Simulation summary

## Ba-Zn-In-Sn compound BaZn2InSn (P4/nmm)
PET-OMAD-S (machine-learned potential) results
formation energy from the elements: -0.4 eV per atom

## Y2CoGa2 (C2/m)
r2SCAN results
DOS within ~0.4 eV of EF: 0.729 states/eV per atom

## bromellite (beryllium oxide), Co at the Be position, 1 out of 36
PBEsol results
net μ_spin per cell: 3 μB
maximum local spin moment: 2.288 μB

## Ba-Pd-Sn-Bi compound Ba2Pd4Sn3Bi (C222), Pb at the Sn position (5-fold site), 1 out of 9
r2SCAN results
DOS within ~0.4 eV of EF: 0.486 states/eV per atom

## lanthanum iridium germanide La2IrGe3 (P6/mmm), Ba at the La position (next to 12 Ge), 1 out of 8
PBEsol results
DOS within ~0.4 eV of EF: 0.473 states/eV per atom

## Ir4SbAs3S4 (R3)
HSE06 results
calculated density: 10.31 g cm⁻³
⟨dNN⟩: 2.354 Å
lattice constant a: 8.322 Å
lattice constant c: 10.02 Å
mean nearest-neighbour (NN) distance of antimony for a coordination number of 4: 2.500 Å
mean nearest-neighbour (NN) distance of arsenic for a coordination number of 4: 2.421 Å

## MgYAu2Zn2 (P-3m1), (11-20) surface, 6.7 Å film
PBEsol results
calculated VBM–CBM gap: 0.0 eV

## cesium vanadium selenide CsVSe3 (C2221), neutral vanadium self-interstitial, supercell of 40 atoms
r2SCAN results
maximum atomic displacement in the host lattice: 1.034 Å

## FeCsS2O8 (P-3)
PBEsol results
remark: not the ground state
calculated largest energy gap near the Fermi level: 1.078 eV
calculated energy gap between occupied and unoccupied states: 1.078 eV

## Sc-Co-Ag compound Sc5CoAg4 (P4/mmm), (110) surface plane, film thickness 6.9 Å
HSE06 results
remark: doubtful
magnetic moment per atom: 0.0 μ_B/atom

## barium tantalum arsenide Ba2TaAs3 (Cmcm), (100) surface plane, film thickness 19.2 Å
PBEsol results
E_surf: 0.6 J m⁻²

## gold(I) iodide (AuI) (C2/m), neutral vacant I site, 32-atom simulation cell, I-rich chemical potentials
r2SCAN+D3(BJ) results
remark: doubtful: it relaxed to a cell whose proportions differ from the given one's by over 8%
E_f: 2.1 eV

## zincblende magnesium selenide, Ti at the Mg position, 1 out of 27
HSE06 results
energy of substitution: 0.9 eV

## silica (SiO2) (I-42d), Ga at the Si position, 1 out of 16
r2SCAN results
calculated largest energy gap near the Fermi level: 6.160 eV
calculated energy gap between occupied and unoccupied states: 0.000 eV
measured: undoped SiO2 (quartz, P3121): band gap = 9.0 eV (approximate)

## lanthanum ruthenium germanide LaRu2Ge2 (I4/mmm), (100) surface plane, film thickness 6.4 Å
WC results
work function: 3.8 eV

## Y-Ti-Ga compound YTi2Ga2 (I4/mmm)
HISS results
magnetic moment per atom: 0.7 μ_B/atom

## cesium strontium bromide (CsSrBr3) (R-3), (10-11) surface plane, film thickness 13.4 Å
BLYP results
remark: doubtful: it includes the strain energy of another functional's geometry
E_surf: 0.2 J m⁻²

## InAgSeO5 (C2/c)
r2SCAN results
lattice constant a: 7.290 Å
lattice parameter b: 9.242 Å
lattice constant c: 7.349 Å

## Co-Pt-Ni compound Co2Pt3Ni (P4/mmm), Fe at the Co position (site 1 of 3), dopant: Fe, 25%
r2SCAN results
DOS within ~0.4 eV of EF: 0.891 states/eV per atom
electron spin polarization in an energy window around EF: -63.32 %
net μ_spin per cell: 13.4 μB
maximum local spin moment: 3.288 μB

## Gd-Cd compound GdCd3 (P63/mmc), (10-10) surface plane, film thickness 11.4 Å
HSE06 results
electron spin polarization in an energy window around EF: 4.84 %
maximum local spin moment: 7.357 μB

## titanium hafnium niobium carbide TiHf2NbC4 (R3m)
r2SCAN+SOC results
DOS within ~0.4 eV of EF: 0.215 states/eV per atom

## CaCo2SiGe (I4mm), neutral Ge vacancy, 25-atom cell
HSE06 results
DOS within ~0.4 eV of EF: 0.361 states/eV per atom

## manganese platinum germanide MnPtGe (P-6m2)
MACE-MPA-0 (machine-learned potential) results
volume per atom: 15 Å^3/atom

## NaAgF2 (C2/m), (100) surface, 10.9 Å film
HSEsol results
E_vac − E_VBM: 6.9 eV